DFT results

[MACE-MPA-0 (machine-learned potential)] hexagonal Al2ScSb3 (P-6m2): elastic constant C44 = 29.00 GPa